{"formula": "CH2CO* + O* → CHCO* + OH* on Mo(110)", "xc": "harmonic transition-state theory on RPBE//rev-vdW-DF2", "log10 of the forward rate constant in s⁻¹ at 200 °C, per site at unit coverages": -0.6, "log10 of the forward rate constant in s⁻¹ at 300 °C, per site at unit coverages": 1.8, "log10 of the forward rate constant in s⁻¹ at 400 °C, per site at unit coverages": 3.6, "log10(k_rev/s⁻¹) at 300 °C, per site at unit coverages": 5.9}
{"formula": "reaction Ru(C2H5)Cp(CO)2* + H* → RuCp(CO)2* + C2H6* on Ru(0001) precovered with 7.5 H per nm²", "case": "slab cell with a surface area of 1.59 nm²", "xc": "harmonic transition-state theory on optB88-vdW//rev-vdW-DF2", "remark": "the same calculation in rev-vdW-DF2 missed its lab check on clean surfaces' barriers; the path may rise further; only an estimate, as no saddle converged; may be too fast, as any rise to the separated fragments isn't counted", "log10 of the forward rate constant in s⁻¹ at 200 °C, per site at unit coverages": 2.0, "log10 of the forward rate constant in s⁻¹ at 300 °C, per site at unit coverages": 4.1, "log10 of the forward rate constant in s⁻¹ at 400 °C, per site at unit coverages": 5.5}